| Formula | Case | Method | Result |
|---|---|---|---|
| the third intermediate in the aqueous cleavage of the Si-N bond of SiF3-NHSiH3 (a cluster model of silicon nitride) by F⁻ | 4 further explicit waters, etchant at 1 mol/L, associative path; at this point: adduct | B3LYP-D4/C-PCM | length of the Si–N bond to the leaving group 1.988 Å; length of the new Si-O bond 1.743 Å; ∠(new bond, bond to LG) 90 deg |
| third transition state in the aqueous cleavage of the Si-N bond of Si(SiH3)2(NH2)-NHSiH3 (a cluster model of silicon-rich nitride) by water | 3 further explicit waters, in pure water, associative path; at this point: Si-N breaks and H transfer | B3LYP-D4/C-PCM | length of the Si–N bond to the leaving group 2.417 Å; magnitude of the imaginary vibrational frequency 87 1/cm |
| first intermediate of NH3-assisted hydrolysis of the Si-N bond of the SiCN cluster model Si(CH2SiH3)(OH)2-NHSiH3 in aqueous solution | 3 further explicit waters, etchant at 1 mol/L, associative path; at this point: adduct | B3LYP-D4/C-PCM | length of the Si–N bond to the leaving group 1.768 Å |
| second transition state in the aqueous cleavage of the Si-N bond of Si(OPO(OH)2)(OH)2-NHSiH3 (a cluster model of nitride in phosphoric acid) by F⁻ with NH4⁺ | 3 further explicit waters, etchant at 1 mol/L, its parts already together, associative path; at this point: Si-N breaks | B3LYP-D4/C-PCM | length of the Si–N bond to the leaving group 2.933 Å; magnitude of the imaginary vibrational frequency 85 1/cm |
| third intermediate in the aqueous cleavage of the Si-N bond of Si(NH2)2(OH)-NHSiH3 (a cluster model of silicon nitride) by water | 1 further explicit water, in pure water, associative path; at this point: adduct | B3LYP-D4/C-PCM | length of the Si–N bond to the leaving group 2.055 Å |
| first transition state in the aqueous cleavage of the Si-N bond of SiH(OH)2-NHSiH3 (a cluster model of silicon nitride) by HO2⁻ (keeping its O-O bond) | 3 further explicit waters, etchant at 1 mol/L, associative path; at this point: Si-O forms | B3LYP-D4/C-PCM | length of the Si–N bond to the leaving group 1.719 Å; magnitude of the imaginary vibrational frequency 45 1/cm; interatomic distance r(Si-O) for the developing bond 2.469 Å; angle θ between the incipient bond and the bond to the leaving group (LG) 79 deg |
| first intermediate in the aqueous cleavage of the Si-N bond of Si(NHSiH3)F2-NHSiH3 (a cluster model of silicon nitride) by HO2⁻ (keeping its O-O bond) | 3 further explicit waters, etchant at 1 mol/L, associative path; at this point: adduct | B3LYP-D4/C-PCM | length of the Si–N bond to the leaving group 1.732 Å; length of the new Si-O bond 1.741 Å; ∠(new bond, bond to LG) 118 deg |
| first TS of aqueous acid hydrolysis involving H3O⁺ that cleaves the Si-N bond of the silicon nitride model cluster SiF3-NHSiF3 | 3 further explicit waters, etchant at 1 mol/L, associative path; at this point: Si-O forms | B3LYP-D4/C-PCM | length of the Si–N bond to the leaving group 1.695 Å; magnitude of the imaginary vibrational frequency 125 1/cm; interatomic distance r(Si-O) for the developing bond 2.257 Å; angle θ between the incipient bond and the bond to the leaving group (LG) 80 deg |